DFT results

Calculations on the reaction of IrCl₃ with H₂O₂ to form Ir(OOH)Cl₂ and HCl in the gas phase with ωB97X-D3(BJ) yield a Ir-Cl distance (reacting bond in the first reactant) of 2.18 Å, a Ir-Cl Mayer bond order (reacting bond in the first reactant) of 1.14, a Hirshfeld charge on the Ir in the first reactant of 0.28 e, a H-O distance (reacting bond in the second reactant) of 0.97 Å and a H-O Mayer bond order (reacting bond in the second reactant) of 0.98.
With ωB97X-D3(BJ), we obtain for the gas-phase insertion reaction of SiF₂ with IrCl₃ giving Ir(SiClF₂)Cl₂ a Ir-Cl distance (reacting bond in the first reactant) of 2.18 Å, a Ir-Cl Mayer bond order (reacting bond in the first reactant) of 1.14 and a Hirshfeld charge on the Ir in the first reactant of 0.28 e.
With ωB97X-D3(BJ), we obtain for the IrCl(CO)₃···HN(CH₃)₂ reactant complex on the gas-phase protonolysis pathway to Ir(N(CH₃)₂)(CO)₃ + HCl (singlet) a Ir-Cl distance (bond that the reaction breaks) of 2.38 Å, a Ir-Cl Mayer bond order (bond that the reaction breaks) of 0.67, a H-N distance (bond that the reaction breaks) of 1.02 Å, a H-N Mayer bond order (bond that the reaction breaks) of 0.94, a Ir-N distance (bond that the reaction forms) of 2.34 Å and a Ir-N Mayer bond order (bond that the reaction forms) of 0.18.